First-principles data

With r2SCAN meta-GGA, we obtain for Ge at the Al position in aluminum antimonide (charge +1) a germanium–antimony distance for the 4 closest antimony neighbors of 2.69 Å and a Ge–Sb stretching force constant for the 4 nearest Sb neighbors of 5.1 eV/Å².